Formula	System	Functional	Remark	Result
free-standing (001) slab of polar orthorhombic (Pca21) Hf0.5Zr0.5O2 with 4 cation layers	spontaneous polarization along c, Hf/Zr/Hf/Zr plane sequence, 2 H2O/26 Å² adsorbed on each face, 1 H⁺/26 Å² shifted from the + face to the − face	r2SCAN+rVV10	not checked against measurements	interplanar spacing of cation planes 1 and 2, indexed from the surface the polarization points toward 2.525 angstrom; interplanar spacing of cation planes 2 and 3, indexed from the surface the polarization points toward 2.526 angstrom; interplanar spacing of cation planes 3 and 4, indexed from the surface the polarization points toward 2.517 angstrom
unsupported (100) nanosheet comprising 6 cationic layers of m-HfO2 (P21/c)	2×1 in-plane supercell, unpassivated	r2SCAN+rVV10	not checked against measurements	interlayer spacing between cation layers 1 and 2 (numbered from the surface, averaged over both faces) 2.189 angstrom; interlayer spacing between cation layers 2 and 3 (numbered from the surface, averaged over both faces) 2.786 angstrom; interlayer spacing between cation layers 3 and 4 (numbered from the surface, averaged over both faces) 2.233 angstrom
free-standing (100) slab of polar orthorhombic (Pca21) ZrO2 with 6 cation layers	polar c axis, bare surfaces	r2SCAN+rVV10	not checked against measurements	interlayer spacing between cation layers 1 and 2 (numbered from the surface, averaged over both faces) 2.670 angstrom; interlayer spacing between cation layers 2 and 3 (numbered from the surface, averaged over both faces) 2.660 angstrom; interlayer spacing between cation layers 3 and 4 (numbered from the surface, averaged over both faces) 2.653 angstrom